Simulation summary

Compound & Case & Functional & Remark & Result \\
\hline
α-cristobalite SiO2(101) with an F coverage of 4.9 nm⁻² & ligand transfer F* + AlCl(CH3)2 → CH3* + AlFCl(CH3), which hands CH3 to a top Si atom (originally bonded to 3 O and 1 F), surface unit cell of 1.63 nm² & RPBE//r2SCAN+rVV10 & r2SCAN+rVV10 missed its lab check on barriers; a higher saddle may lie on the way & reverse barrier from the adsorbed products 1.60 eV \\
monolayer MoS2, with one top S in 16 missing & reaction ZnEt2 → ZnEt* + Et* (dissociative adsorption), surface cell area 1.40 nm² & rev-vdW-DF2//r2SCAN+rVV10 & r2SCAN+rVV10 missed its lab check on barriers; a structure isn't fully relaxed & reverse reaction barrier 0.00 eV \\